Computed values

| compound | symmetry | system | functional | near-Fermi-level density of states (DOS, window half-width ≈ 0.2 eV) [states/eV per atom] |
|---|---|---|---|---|
| Pd2Te | I4/mmm | (001) surface, 16.5 Å film | r2SCAN+rVV10 | 0.529 |
| CrP2 | C2/m | (100) surface, 10.6 Å film | r2SCAN+rVV10 | 0.385 |